{"compound": "V3Pd22In7", "space_group": "Fmmm, no. 69", "method": "r²SCAN", "volume [Å³/atom]": 15.8}
{"compound": "PbB2O4", "space_group": "Ama2", "method": "r²SCAN", "volume [Å³/atom]": 9.9}
{"compound": "Ru5ZnAl7", "space_group": "P4/nmm, no. 129", "method": "r²SCAN", "volume [Å³/atom]": 13.6}
{"compound": "Rb2CaSnO4", "space_group": "Pbcn, no. 60", "method": "r2SCAN+rVV10", "volume [Å³/atom]": 15.7}
{"compound": "Tm6Ni13Zn3", "space_group": "C2/m, no. 12", "system": "spin-restricted", "method": "r²SCAN", "volume [Å³/atom]": 15.3}
{"compound": "SnTa2SeS4", "space_group": "P2_1/c, no. 14", "method": "r2SCAN+rVV10", "volume [Å³/atom]": 21.6}
{"compound": "RhSbS3", "space_group": "Pnma, no. 62", "method": "HSE06+D3", "volume [Å³/atom]": 18.5}
{"compound": "Bi8Ge3O18", "space_group": "P1, no. 1", "method": "r²SCAN", "volume [Å³/atom]": 15.1}
{"compound": "MnNiGe", "space_group": "P-62m", "method": "r²SCAN", "volume [Å³/atom]": 13.2}
{"compound": "Hf2TaSe6", "space_group": "P-31m", "method": "r2SCAN+rVV10", "volume [Å³/atom]": 23.9}
{"compound": "KLaTh2Te4", "space_group": "R-3m, no. 166", "method": "r²SCAN", "volume [Å³/atom]": 34.8}
{"compound": "Ni9GeIr4Te25", "space_group": "P3, no. 143", "method": "r²SCAN", "volume [Å³/atom]": 24.2}
{"compound": "K2SrNi4Ge4", "space_group": "I4/mmm, no. 139", "method": "r2SCAN+rVV10", "volume [Å³/atom]": 20.7}
{"compound": "Bi5Cu6Au(P2Se6)6", "space_group": "C2, no. 5", "method": "r2SCAN+D4", "volume [Å³/atom]": 24.9}
{"compound": "Sr7Sn23Sb2O32", "space_group": "P1, no. 1", "system": "spin-restricted", "method": "HSE06", "volume [Å³/atom]": 18.9}
{"compound": "Ti3V2N6", "space_group": "P2_1/m, no. 11", "method": "r²SCAN", "volume [Å³/atom]": 10.2}